Calculated properties

[PBEsol] HgZn4S2Te3 [#160], (0001) in-plane biaxial strain of +0.5%: V/N = 26 A^3/atom
[PBEsol] Hf2ZrMoO8 [P-42m] (remark: doubtful): electron band mass = 1.85 mₑ
[TM] PtPd3Ni4 [#139], (001) in-plane biaxial strain of +3%, no out-of-plane cell relaxation: calculated bandgap energy = 0.0 eV
[r2SCAN+rVV10] Sc6CuAuAl4 [#139]: V/N = 19 A^3/atom
[r²SCAN] Y2TaNbPb2 [#115]: V/N = 24 A^3/atom
[MACE-MPA-0 (machine-learned potential)] MnPtCoGe [F-43m]: V/N = 14 A^3/atom
[HSE06] RbTlCu2H4 [F-43m]: calculated bandgap energy = 2.3 eV
[MACE-MPA-0 (machine-learned potential)] Fe5Ni6Ga [#12]: V/N = 12 A^3/atom
[PBEsol] TiTa2Mo [#221]: average DOS within approximately ±0.4 eV of the Fermi level = 1.346 states/eV per atom, energy relative to the Fm-3m ordering = -1.347 meV atom⁻¹
[r2SCAN+D3(BJ)] krypton (Kr) [#225], P = 2 GPa: calculated minimum vertical band gap = 8.237 eV; vs experiment: Kr (solid, Fm-3m) at ambient pressure: band gap = 11.7 eV (from Wannier series limit, n=2 and 3 lines, optical exciton series)
[MS-B86bl] FeCo7 [#225]: average DOS within approximately ±0.2 eV of the Fermi level = 0.536 states/eV per atom, spin polarization ratio near the Fermi energy = -54.20 %, maximum spin magnetic moment on a single atom = 2.814 Bohr magnetons
[revTPSS] CaAu5Si2 [Immm]: calculated bandgap energy = 0.0 eV
[BLYP] Ba2SrRhSe6 [Fm-3m]: average DOS within approximately ±0.2 eV of the Fermi level = 1.453 states/eV per atom, maximum spin magnetic moment on a single atom = 0.000 Bohr magnetons
[r²SCAN] RhAu8 [#139], +1.5% uniaxial deformation along [001]: average DOS within approximately ±0.2 eV of the Fermi level = 0.446 states/eV per atom, strain-induced change in total energy = 0.182 meV atom⁻¹, tension-positive uniaxial stress = 0.627 GPa
[HSE06] Hf3Zr3GaBi2 [#189], (11-20) in-plane biaxial strain of +4.5%: average DOS within approximately ±0.2 eV of the Fermi level = 0.189 states/eV per atom
[HSE06] NbRu2Al3 [#123]: calculated bandgap energy = 0.0 eV